First-principles data

a-InGaZnO4 containing one V_O (cooling rate = 3 K/ps), site-averaged, N = 6, O-site neighbors: 1 In, 1 Ga, 2 Zn | HSE06 (remark: a learned potential made the glass; probably too shallow; leaves out levels buried in the valence band; some of its traps are shallow in r2SCAN, and may ionise in a larger cell) | EKS − E_CBM for the filled defect level, q = 0: -1.43 eV
amorphous SiO2 with 4.1 OH/nm², AlCl3 adsorbed on a full inhibitor layer of (dimethylamino)trimethylsilane (bound by SiMe3(NMe2) + H* → SiC3H9* + C2H7N; 2.8 per nm²), less one molecule per cell,, surface cell area 1.45 nm² | transition-state theory on optB88-vdW//r2SCAN+rVV10 (remark: not checked against measurements; one patch of a glass that a learned potential made; the slab has a lower form; with estimated vibrations) | activation energy for molecular desorption from the Arrhenius equation at 250 °C: 1.51 eV | lg(k_des/s⁻¹), molecular desorption, T = 150 °C: 0.2 | lg(k_des/s⁻¹), molecular desorption, T = 250 °C: 3.6 | lg(k_des/s⁻¹), molecular desorption, T = 350 °C: 5.9